Simulation summary

At the PBEsol level, a V<sub>Ti</sub><sup>0</sup> center (site 2 of 2) in hafnium titanium nitride HfTi<sub>4</sub>N<sub>5</sub> [C2/m] (pure-element reservoirs, 30-atom supercell) shows a defect formation enthalpy ΔH<sub>f</sub> of 3.3 eV.

At the r²SCAN+D4 level, a V<sub>Sb</sub><sup>0</sup> center (site 2 of 2) in Sb<sub>6</sub>Se<sub>2</sub>Te<sub>7</sub> [C2/m] (pure-element reservoirs, 30-atom supercell) (remark: doubtful: it includes the strain energy of another functional's geometry) shows a defect formation enthalpy ΔH<sub>f</sub> of 1.5 eV.